| compound | symmetry | case | theory | remark | result |
|---|---|---|---|---|---|
| aluminum nitride | - | Y-N pair (Y_{Al}–N_{i}), charge +1, spin 1, about C1 symmetry, nucleus: N with 1 N at 1.25 Å, 2 Al at 1.88 to 1.95 Å and 1 Y at 2.39 Å, part of the defect, 1.25 Å from the atom with the most spin | r2SCAN on HSE06 geometries | - | ¹⁴N NQCC 1.23 MHz; net spin within the atom's Voronoi cell 0.673 electrons |
| aluminum | Fm-3m, No. 225 | random substitution of aluminum by sulfur, mean over directions with stationary atoms, 2.9 defects for every 100 sites of the host lattice | LDA + Kubo-Greenwood on PBEsol geometries | many defects may have changed form on relaxing | residual (zero-temperature) resistivity 10.7 uOhm cm; specific residual resistivity of the defects ρ_0/c 3.7 μΩ cm per % of sites |
| N diffusion along the coherent interface of Rh(111) with Ru(0001) | - | 1:1 surface cells in registry, relative rotation 0°, ruthenium strained by -0.6% and -0.6% | r2SCAN | this method missed its lab check; an idealized interface | E_m of interstitial N along [-101] 1.23 eV; E_m of interstitial N along [1-21] 1.23 eV |
| bare wurtzite ZnO(10-10) | - | reaction AlMe2* → AlMe* + Me* (further dissociation; following AlMe3 → AlMe2* + Me*; the grafted Al is bonded to two O and one Zn of the surface), 1.34 nm² cell | r2SCAN+rVV10 | - | transition-state Bader charge of the reacting Zn atom 1.23 e; transition-state Bader charge of the reacting O atom -1.32 e; transition-state Bader charge of the reacting Al atom 2.46 e; transition-state Bader charge of the reacting C atom -0.35 e |
| bare Ir(111) | - | band of the symmetric C-H stretch of CH2 bonded to C and Ir (one mode per cell) at the reacting site after the step ZnEt* → Zn* + Et* (earlier: ZnEt2 dissociates at its bond to Et), 1.0 nm² cell | r2SCAN+rVV10 | not checked against measurements; noisy force constants; the product may have lower forms | IR intensity per cell with the field normal to the surface 0.2 km/mol |
| β-Si3N4(0001) with 6.0 NH2 and 6.0 NH per nm² | - | etch step (*N)2(*NH)SiH + H2O(g) → (*N)2SiH(OH)···*NH2 (H2O adding across the Si-N back bond (to *NH)), 1.50 nm² cell | r2SCAN+rVV10 | this method missed its lab check on barriers | activation energy E_a with respect to the adsorbed reactant state 1.72 eV |
| monoclinic zirconia | - | Ca-Ta pair (Ca_{Zr}–Ta_{Zr}), charge -2, spin 1/2, about C1 symmetry, nucleus: Zr with 7 O at 2.06 to 2.27 Å, 3.43 Å from the atom with the most spin | HSE06 | hardly checked against measurements for such a metal; the isotropic part lacks core polarization | b(⁹¹Zr) (axial hf coupling, A∥ = a + 2b) 0.50 MHz |
| amorphous 10:1:1 indium-gallium-zinc oxide | - | In atom (bonded to 4 O; to 5 O without the defect; 2.56 Å from the defect) at an O vacancy holding one H (charge -1; as H on metal; the missing O was bonded to 4 In; nearest metals In at 1.7 Å, In at 1.9 Å, In at 2.6 Å, In at 2.6 Å and In at 4.0 Å) | r2SCAN | such values missed their lab check, which had only other elements; a learned potential made the glass; it may ionize in a larger cell; metals trap two of the electrons, and in HSE06 such forms are almost never as stable as charge +1; the sign means little, as η is near 1 | ¹¹⁵In quadrupole coupling C_Q (eQV_zz/h) 237 MHz; quadrupole asymmetry parameter η 0.90 |